Task: estimate the PW91 result for Pb₆O (P-31c).
Answer: theoretical VBM–CBM gap 0.00 eV

Q: What does LDA give for HgZnPI (Pmm2) (+2% biaxial strain in the (001) plane, other dimensions held)?
A: The theoretical VBM–CBM gap is 1.19 eV.